Computed values

clean NiSi(010) surface (indexed in Pnma with b as the shortest axis), C atom (bonded to H and 2 C, and to Ni of the surface; one of 2 alike) of intact adsorbed benzene, coverage = 0.89/nm2 / RPBE ΔSCF on r2SCAN+rVV10 geometries (remark: not checked against measurements; the thin slab distorts; the surface is metastable, as it has a lower form) / core-level C 1s binding-energy shift (relative to C bonded to H and 2 C in gaseous C6H6, after adding the adsorbate-free surface's work function): -1.23 eV